DFT results

DFT-r2SCAN predicts that neutral H at an interstitial site in rhombohedral potassium sodium copper phosphide KNa2Cu3P2 [#166] (32-atom simulation cell) has a largest shift of a host atom of 0.086 Å. DFT-r2SCAN predicts that a neutral vacancy on the Nb sublattice (14-fold site) in orthorhombic Ti4Nb3Pd intermetallic [#47] (32-atom simulation cell) has a largest shift of a host atom of 0.296 Å. DFT-r2SCAN predicts that a neutral Al self-interstitial in tetragonal CaPtAuAl2 intermetallic [#129] (30-atom simulation cell) has a largest shift of a host atom of 2.301 Å. DFT-r2SCAN predicts that neutral H at an interstitial site in cubic LaCu5 intermetallic [#216] (24-atom simulation cell) has a largest shift of a host atom of 0.193 Å. DFT-r2SCAN gives a neutral Au self-interstitial in tetragonal Sr2Au4InGa3 intermetallic [#115] (30-atom simulation cell) a largest shift of a host atom of 0.486 Å. DFT-r2SCAN gives a neutral Sr self-interstitial in hexagonal strontium nickel germanide SrNi2Ge [#194] (32-atom simulation cell) a largest shift of a host atom of 0.453 Å. DFT-r2SCAN gives a neutral Rb self-interstitial in orthorhombic Rb2CdSn intermetallic [#63] (32-atom simulation cell) a largest shift of a host atom of 1.984 Å. DFT-r2SCAN gives a neutral Sr self-interstitial in orthorhombic strontium gallium oxide SrGa4O7 [#31] (48-atom simulation cell) a largest shift of a host atom of 1.840 Å. DFT-PBEsol gives a neutral Be self-interstitial in rhombohedral beryllium mercury telluride BeHg6Te7 [#146] (28-atom simulation cell) a largest shift of a host atom of 1.401 Å. DFT-PBEsol predicts that a neutral Cu self-interstitial in cubic copper manganese sulfide CuMn5S8 [#216] (28-atom simulation cell) has a largest shift of a host atom of 2.209 Å. DFT-r2SCAN predicts that a neutral K self-interstitial in orthorhombic rubidium potassium zinc germanide RbKZnGe [#38] (32-atom simulation cell) has a largest shift of a host atom of 1.849 Å. DFT-PBEsol predicts that a neutral Fr self-interstitial in orthorhombic francium yttrium fluoride FrY2F7 [#65] (30-atom simulation cell) has a largest shift of a host atom of 0.984 Å. DFT-PBEsol predicts that a neutral Sn interstitial in CaSnO3 [P21/c] (40-atom cell) has a largest shift of a host atom of 1.389 Å. DFT-r2SCAN gives a neutral Ge interstitial in BeCu2GeTe4 [I-4] (40-atom cell) a largest shift of a host atom of 1.928 Å. DFT-r2SCAN gives neutral Cu at an interstitial site in monoclinic Cd3Zn5S5Se3 [#8] (32-atom simulation cell) a largest shift of a host atom of 0.299 Å. DFT-r2SCAN predicts that a neutral I self-interstitial in rhombohedral Ra2AsI [#166] (28-atom simulation cell) has a largest shift of a host atom of 0.657 Å.